First-principles data

Crystal; Symmetry; Theory; V/N [Å^3/atom]
InGaN2; I-42d; revTPSS; 13.5